First-principles data

compound & system & functional & remark & result \\
\hline
bare Cu(111) surface & I atom (bonded to 3 Cu of the surface; one of 2 alike) of reacted I2 (split into 2 × I (on Cu)), 1.14 nm⁻² coverage & r2SCAN on r2SCAN+rVV10 geometries & other products may be lower & ground-state QTAIM charge of I -0.30 e; Bader charge on core-ionised I, counting the hole's positive charge 0.05 e; core-hole-induced increase in the adsorbate's Bader electron count (overestimates CT) 0.68 \\
amorphous SiO$_2$ with 4.1 OH/nm² & reaction Ru(acac)2(CO)2 → Ru(acac)2(CO)* + CO (Ru(acac)2(CO)2 = bis(acetylacetonato)dicarbonylruthenium) at a full inhibitor layer of (dimethylamino)trimethylsilane (bound by SiMe3(NMe2) + H* → SiC3H9* + C2H7N; 2.8 per nm²), surface cell area 1.45 nm², p = 10 Pa & transition-state theory on ωB97M-V//r2SCAN+rVV10 & not checked against measurements; a higher saddle may lie on the way; from a constrained structure, not a true saddle; one patch of a glass that a learned potential made; the separated products may be too high; the slab has a lower form; with estimated vibrations & log10 of the net rate per site in s⁻¹ at 150 °C, ignoring competing reactions -24.3; log10 of the net rate per site in s⁻¹ at 250 °C, ignoring competing reactions -20.4; log10 of the net rate per site in s⁻¹ at 350 °C, ignoring competing reactions -17.8 \\